- CoNiCuIn [F4̄3m]: PBE mean Fermi speed 2.397 10⁵ m/s
- LuIn₃ [Pm3̄m]: LDA (remark: doubtful) mean Fermi speed 7.343 10⁵ m/s
- 1T-germanium diselenide [P3̄m1], on the lattice of SnSe2: rev-vdW-DF2 mean Fermi speed 3.163 10⁵ m/s
- TaAl [Cmmm]: rev-vdW-DF2 (remark: doubtful) mean Fermi speed 5.658 10⁵ m/s
- TaSi [P6₃/mmc]: optB88-vdW (remark: doubtful) mean Fermi speed 3.711 10⁵ m/s
- TaCo2Ag [Fm-3m]: PBE mean Fermi speed 3.188 10⁵ m/s
- SiGe [P63/mmc]: PBE+SOC mean Fermi speed 11.66 10⁵ m/s, relative total energy (Pmm2 phase taken as zero) 319.6 meV per atom
- hexagonal close-packed iridium: LAK (remark: doubtful) mean Fermi speed 5.275 10⁵ m/s
- TiS₂ (titanium disulfide) [P3̄m1], +3% biaxial strain in the (0001) plane: PBEsol mean Fermi speed 2.810 10⁵ m/s
- ZrN (zirconium nitride) [P6₃/mmc], -1.5% biaxial strain in the (0001) plane: r2SCAN (remark: doubtful) mean Fermi speed 4.735 10⁵ m/s
- WAl₂ [Fm3̄m]: PBE mean Fermi speed 3.762 10⁵ m/s
- AlNb [P4/mmm], on the lattice of AlMn: r2SCAN (remark: doubtful) mean Fermi speed 7.244 10⁵ m/s
- PtNi [Pmmn]: PBE (remark: doubtful) mean Fermi speed 2.655 10⁵ m/s
- Heusler FeCo2Ge [Fm-3m], at 10 GPa: r2SCAN mean Fermi speed 9.357 10⁵ m/s, largest atomic spin magnetic moment 3.070 μ_B
- CaSn [Cmcm], on the lattice of CaAg: PBE+D3(BJ) (remark: doubtful) mean Fermi speed 4.387 10⁵ m/s
- ordered EuSe₀.₅Te₀.₅ [P4/mmm]: PBEsol mean Fermi speed 1.418 10⁵ m/s, largest atomic spin magnetic moment 6.590 μ_B
- ordered Hf₀.₅Zr₀.₅N [P6̄m2]: TPSS (remark: doubtful) mean Fermi speed 4.726 10⁵ m/s
- PdCuSnBi [P3m1], on the lattice of AuCuSnBi: rev-vdW-DF2 (remark: doubtful) mean Fermi speed 8.363 10⁵ m/s
- ordered Cs₀.₂₅K₀.₇₅ [Fm3̄m]: r2SCAN (remark: doubtful) mean Fermi speed 5.716 10⁵ m/s
- Se [C2/m]: LDA mean Fermi speed 6.017 10⁵ m/s
- ScAlAs₂ [P4/mmm]: PBE mean Fermi speed 5.915 10⁵ m/s
- ZrMoN₂ [P3̄m1]: r2SCAN (remark: doubtful) mean Fermi speed 3.284 10⁵ m/s
- NiCu₂ [I4/mmm]: LDA mean Fermi speed 4.846 10⁵ m/s
- L12 YIn₃: PW91 (remark: doubtful) mean Fermi speed 6.700 10⁵ m/s
- CsCl-type MgPd [Pm-3m]: r2SCAN+rVV10 (remark: doubtful) mean Fermi speed 6.338 10⁵ m/s
- GaInNSb [R3m]: rev-vdW-DF2 (remark: doubtful) mean Fermi speed 10.21 10⁵ m/s
- PtHg₂ [P4/mmm], -3% uniaxial strain along [110]: r2SCAN (remark: doubtful) mean Fermi speed 9.489 10⁵ m/s
- MgGePAs [R3m]: r2SCAN (remark: doubtful) mean Fermi speed 3.066 10⁵ m/s
- AgAl [R3̄m], started as CuPt type: LAK (remark: doubtful) mean Fermi speed 9.736 10⁵ m/s
- NiAg₂ [I4/mmm]: WC mean Fermi speed 4.648 10⁵ m/s
- Pt2Mo-type VNi2 [Immm], -1% biaxial strain in the (100) plane: LDA mean Fermi speed 3.568 10⁵ m/s, energy relative to the unstrained structure 3.233 meV per atom, mean in-plane stress (negative in compression) -4.606 GPa
- EuPdCdCu [F4̄3m]: LDA (VWN) mean Fermi speed 2.699 10⁵ m/s, largest atomic spin magnetic moment 6.592 μ_B